Simulation summary

Crystal & System & Functional & Remark & Result \\
\hline
the gas-phase dissociative ionization e⁻ + AlMeI2 → AlI2 + CH3⁺ + 2 e⁻ & - & PBE0-D3(BJ)//ωB97X-D3(BJ) & not checked against measurements & thermochemical threshold at 0 K 13.26 eV \\
gas-phase reaction HF → F + H & - & r2SCAN-D4//PBE0-D3(BJ) & not checked against measurements & 298 K enthalpy of reaction 555.9 kJ/mol \\
unsupported 8-cation-layer ZrO$_2$ (011) slab cleaved from the monoclinic P21/c phase & clean surface & one-shot HSE06 on r2SCAN+rVV10 orbitals and geometries & this method missed its lab check; the k-mesh can miss a band edge & E$_{vac}$ − E$_{VBM}$(bulk) averaged over both surfaces 7.01 eV \\
NO-covered Pt(111) & lateral cell area: 1.29 nm² & RPBE//rev-vdW-DF2 & a forced packing, past saturation & average chemisorption or physisorption energy per adsorbate at 13.2 per nm², negative if bound -0.48 eV; average chemisorption or physisorption energy per adsorbate at 14.8 per nm², negative if bound -0.09 eV \\
amorphous InGaZnO4 & O atom (bonded to 2 In and 1 Zn; 3.18 Å from the defect) at an O vacancy (charge 0; the missing O was bonded to 1 In, 1 Ga and 1 Zn; nearest metals In at 1.8 Å, Zn at 1.9 Å, Ga at 2.3 Å, In at 2.9 Å and In at 3.5 Å) & HSE06 on r2SCAN geometries & such values missed their lab check; a learned potential made the glass & ¹⁷O quadrupole coupling constant (C_Q) 4.94 MHz \\
a-InGaZnO (In:Ga:Zn = 5:1:3) & O atom (neighbours In at 2.13 Å (which has 5 O), In at 2.14 Å (5 O), In at 2.21 Å (6 O), In at 2.24 Å (6 O); 3.0 Å from the defect) at interstitial H (charge -1; as H on metal; nearest metals In at 2.0 Å, In at 2.0 Å, Zn at 2.4 Å, Zn at 2.8 Å and In at 3.6 Å) & DFT-r2SCAN & such values missed their lab check; a learned potential made the glass; usually not the lowest form at this charge & ¹⁷O quadrupole coupling constant (C_Q) 1.98 MHz; quadrupolar asymmetry 0.28 \\
*SiH$_4$ → *SiH$_3$ + *H on t-MoSi$_2$(112) (tetragonal phase, Si-terminated) & - & optB88-vdW//rev-vdW-DF2 & not checked against measurements & reaction energy at infinite separation of the adsorbed species -1.06 eV \\
the gas-phase reaction WCl5(NH2) → WCl5 + NH2 & - & a collision-limit estimate on ωB97M-V//PBE0-D3(BJ) & not checked against measurements; spin-orbit coupling is treated only roughly & log10 of an upper bound on the high-pressure rate constant in s⁻¹ at 200 °C -3.9; log10 of an upper bound on the high-pressure rate constant in s⁻¹ at 300 °C 0.0; log10 of an upper bound on the high-pressure rate constant in s⁻¹ at 400 °C 2.7 \\